## gaseous TiCl4(PH3)⁺, doublet, in loosely held pieces, cation of: tetrachloro(phosphine)titanium
ωB97X-D3(BJ) results
remark: DFT may falsely share the charge between the ion's pieces
shortest Ti-Cl distance: 2.118 Å
Ti-P distance: 3.787 Å